Q: What does r²SCAN+D3(BJ) give for Cu2VTe3S [Cm]?
A: The mean separation ⟨d⟩ between sulfur and its 3 closest neighbors is 2.215 Å and the mean separation ⟨d⟩ between tellurium and its 3 closest neighbors is 2.543 Å.

Q: What does DFT-r2SCAN give for Li2SrSnTe4 [I-42m]?
A: The harmonic mean of the directional hole effective masses is 0.506 m_e and the max. Γ phonon freq. (computed cell) is 301.9 cm^-1.

Task: estimate the DFT-r2SCAN result for ScHf3O2S2 [P3m1].
Answer: DOS within ~0.2 eV of E$_{F}$ 0.551 states/eV per atom

Task: estimate the PET-OMAD-S (machine-learned potential) result for CdZn$_{3}$RhSc [R3m, no. 160].
Answer: ΔE$_{f}$ -0.4 eV per atom

Task: estimate the DFT-HSE06 result for WTiCAs [P$\bar{6}$m2, no. 187].
Answer: volume per atom 13 A^3/atom

Q: What does DFT-PBEsol give for ZnSiAs$_{2}$ [R3m, no. 160] (+2% biaxial strain in the (11-20) plane, other dimensions held)?
A: The DOS within ~0.2 eV of E$_{F}$ is 0.156 states/eV per atom, the average Fermi velocity is 4.275 10⁵ m/s, the elastic strain energy is 8.148 meV per atom and the mean biaxial stress (tension positive) is 2.862 GPa.

Q: What does DFT-r2SCAN give for ordered Sr$_{0.25}$Ca$_{0.75}$RuP [I4mm, no. 107] (remark: doubtful: the cell and its end members may not have kept one structure)?
A: The energy of mixing ΔE$_{mix}$ (reference states: SrRuP and CaRuP, both in space group P4/nmm) is -2.730 meV per atom.

Q: What does DFT-r2SCAN give for GaIn$_{2}$Ir$_{3}$Hf$_{3}$Mg$_{3}$ [Imm2, no. 44]?
A: The volume per atom is 17 A^3/atom.